ordered Mg0.5Cd0.5S in P-3m1, No. 164 by DFT-PBEsol → elastic modulus C33 164.2 GPa, elastic modulus C44 17.87 GPa, Poisson's ratio νH in the Hill approximation 0.341, longitudinal wave velocity of the polycrystalline aggregate 5.133 km/s, isotropic aggregate VS 2.519 km/s, θD from elastic constants 316.9 K
Ta3WTi2C6 in P-3m1, No. 164 by DFT-HSE06 → elastic modulus C33 604.4 GPa, elastic modulus C44 245.3 GPa, Poisson's ratio νH in the Hill approximation 0.220, longitudinal wave velocity of the polycrystalline aggregate 7.362 km/s, isotropic aggregate VS 4.411 km/s, θD from elastic constants 662.6 K
ZrPd in P4/nmm, on the lattice of NbPd by DFT-PBEsol → elastic modulus C33 327.9 GPa, elastic modulus C44 96.19 GPa, Poisson's ratio νH in the Hill approximation 0.366
BaMgPH in P4/nmm, on the lattice of BaMgAsH by DFT-PBEsol → elastic modulus C33 39.35 GPa, elastic modulus C44 24.86 GPa, Poisson's ratio νH in the Hill approximation 0.212, longitudinal wave velocity of the polycrystalline aggregate 4.300 km/s, isotropic aggregate VS 2.598 km/s, θD from elastic constants 304.1 K